Simulation summary

formula & symmetry & system & method & theoretical electronic band gap [eV] \\
\hline
rhombohedral Sc2InAlN4 & R-3m & (0001)-plane biaxial strain: +1.5%, cell clamped out of plane & DD-r2SCANH & 2.59 \\
tetragonal KSr2AsO & P4/mmm & - & HSE12s & 1.27 \\